[r²SCAN] monoclinic AcRhF₇ (P2₁, #4): principal EFG component Vzz at the Rh site = -24.6 ×10²¹ V/m², EFG asymmetry parameter η at the Rh site = 0.09, principal EFG component Vzz at the Ac site = 30.0 ×10²¹ V/m², EFG asymmetry parameter η at the Ac site = 0.15
[r²SCAN] CrCo2Ni6 (Fmmm): principal EFG component Vzz at the Cr site = 0.46 ×10²¹ V/m², EFG asymmetry parameter η at the Cr site = 0.83, absolute value of the nuclear quadrupole coupling constant of chromium = 1.67 MHz, highest-frequency Cr NQR line = 0.926 MHz, principal EFG component Vzz at the Co site = -1.77 ×10²¹ V/m², EFG asymmetry parameter η at the Co site = 0.25
[r2SCAN+rVV10] La4Cu3Sb8 (I-42m): principal EFG component Vzz at the La site = -1.77 ×10²¹ V/m², EFG asymmetry parameter η at the La site = 1, absolute value of the nuclear quadrupole coupling constant of lanthanum = 8.80 MHz, highest-frequency La NQR line = 1.69 MHz
[r²SCAN] orthorhombic LiCeSi₂ (Pnma, #62): principal EFG component Vzz at the Li site = -0.05 ×10²¹ V/m², EFG asymmetry parameter η at the Li site = 0.48, absolute value of the nuclear quadrupole coupling constant of lithium = 0.045 MHz, highest-frequency Li NQR line = 0.023 MHz
[r2SCAN+rVV10] monoclinic NiMnSe₄ (P2/m, #10): principal EFG component Vzz at the Mn site = 0.80 ×10²¹ V/m², EFG asymmetry parameter η at the Mn site = 0.79, absolute value of the nuclear quadrupole coupling constant of manganese = 6.37 MHz, highest-frequency Mn NQR line = 1.74 MHz
[r2SCAN+rVV10] monoclinic Na₄YbSi₂Te₆ (C2, #5): principal EFG component Vzz at the Si site = -2.96 ×10²¹ V/m², EFG asymmetry parameter η at the Si site = 0.07
[r²SCAN] orthorhombic PuNi₂GeH (Cmcm, #63): principal EFG component Vzz at the Ni site = -1.87 ×10²¹ V/m², EFG asymmetry parameter η at the Ni site = 0.04, absolute value of the nuclear quadrupole coupling constant of nickel = 7.34 MHz, highest-frequency Ni NQR line = 3.67 MHz, principal EFG component Vzz at the Ge site = -2.90 ×10²¹ V/m², EFG asymmetry parameter η at the Ge site = 0.15
[r2SCAN+rVV10] rhombohedral Sr₇PoBr₁₂ (R3̄, #148): principal EFG component Vzz at the Po site = 1.08 ×10²¹ V/m², EFG asymmetry parameter η at the Po site = 0.00
[r²SCAN] tetragonal W₂Co (I4/mcm, #140): principal EFG component Vzz at the W site = 4.05 ×10²¹ V/m², EFG asymmetry parameter η at the W site = 1, principal EFG component Vzz at the Co site = 1.89 ×10²¹ V/m², EFG asymmetry parameter η at the Co site = 0.00, absolute value of the nuclear quadrupole coupling constant of cobalt = 19.2 MHz, highest-frequency Co NQR line = 4.11 MHz
[r2SCAN+rVV10] C12H12FN5O3 (P-1): principal EFG component Vzz at the F site = 27.5 ×10²¹ V/m², EFG asymmetry parameter η at the F site = 0.22
[r²SCAN] tetragonal Mg₄Pd₅Al (P4/mmm, #123): principal EFG component Vzz at the Al site = -0.16 ×10²¹ V/m², EFG asymmetry parameter η at the Al site = 0.00, absolute value of the nuclear quadrupole coupling constant of aluminum = 0.565 MHz, highest-frequency Al NQR line = 0.170 MHz
[r²SCAN] rhombohedral Cu₆Si (R3̄m, #166): principal EFG component Vzz at the Si site = -0.29 ×10²¹ V/m², EFG asymmetry parameter η at the Si site = 0.00
[r2SCAN+rVV10] monoclinic KTlSiS₃ (C2/m, #12): principal EFG component Vzz at the Si site = -2.64 ×10²¹ V/m², EFG asymmetry parameter η at the Si site = 0.97
[r²SCAN] filled skutterudite LaCo₄P₁₂: principal EFG component Vzz at the La site = 0.00 ×10²¹ V/m², principal EFG component Vzz at the Co site = -1.20 ×10²¹ V/m², EFG asymmetry parameter η at the Co site = 0.00, absolute value of the nuclear quadrupole coupling constant of cobalt = 12.2 MHz, highest-frequency Co NQR line = 2.62 MHz, principal EFG component Vzz at the P site = -4.35 ×10²¹ V/m²
[r²SCAN] Ca2Ir2ZnGe3 (Cm): principal EFG component Vzz at the Zn site = 6.44 ×10²¹ V/m², EFG asymmetry parameter η at the Zn site = 0.32, absolute value of the nuclear quadrupole coupling constant of zinc = 19.0 MHz, highest-frequency Zn NQR line = 5.59 MHz
[r2SCAN+rVV10] rhombohedral K₄AgPu₃Se₈ (R3̄m, #166): principal EFG component Vzz at the Ag site = 1.39 ×10²¹ V/m², EFG asymmetry parameter η at the Ag site = 0.00